Crystal	Space group	Case	Method	Remark	Result
Co2Ir2Sb4Se3Te	#1	-	MS2	doubtful: it includes the strain energy of another functional's geometry	formation energy from the elements -0.42 eV/atom
NiS2SeSn	#12	-	r2SCAN+rVV10	-	formation energy from the elements -0.39 eV/atom
ordered Rb2Se0.5Te0.5	#166	-	HSE	-	calculated lowest direct band-gap energy E_dir 2.647 eV
Sr3Ga3Ge2SbO14	P321	+1.5% biaxial strain in the (0001) plane	PBEsol+D3(BJ)	-	calculated lowest direct band-gap energy E_dir 3.240 eV
germyl chloride	#36	at 4 GPa	HSE06+D3	without LO-TO splitting	highest-frequency Γ mode without LO–TO splitting 2284 cm⁻¹
LiSrCuF6	P312	-	SevenNet-0 (machine-learned potential)	-	volume per atom 13.7 Å^3/atom
copper metasilicate	#51	+3% uniaxial strain along [010], other dimensions held	PBEsol+SOC	not the ground state	total magnetic moment per atom 0.20 Bohr magnetons per atom
PdZnZr4	#123	-	r²SCAN	-	near-Fermi-level density of states (DOS, window half-width ≈ 0.2 eV) 0.661 states/eV per atom; directionally averaged bare plasma frequency 3.656 eV; ħω_p,ab 3.937 eV; ωp ∥ c 3.016 eV; direction-averaged ρλ 15.29 10⁻¹⁶ Ω m²; ab-plane ρ × λ 13.48 10⁻¹⁶ Ω m²